{"compound": "low-density non-crystalline InGaZnO₄ (mass density 5.24 g/cm³)", "system": "O atom (bonded to 1 Ga and 2 Zn; 3.89 Å from the defect) at an O vacancy (charge 0; the missing O was bonded to 1 In and 3 Zn; nearest metals Zn at 1.8 Å, In at 1.9 Å, Zn at 2.3 Å and Zn at 2.7 Å)", "method": "HSE06 on r2SCAN geometries", "remark": "such values missed their lab check; a learned potential made the glass", "¹⁷O QCC (C_Q) [MHz]": 4.70}